Ag (metallic silver) [#225], substitutional Pd solute on the Ag site at a coherent (111) twin boundary, vs. its position in the bulk host by PBEsol on rescaled r2SCAN geometries (VASP) (remark: not checked against measurements) → site energy (0.0 Å from the fault's middle, in hexagonal stacking) 0.020 eV, site energy (2.4 Å from the fault's middle, in cubic stacking) 0.010 eV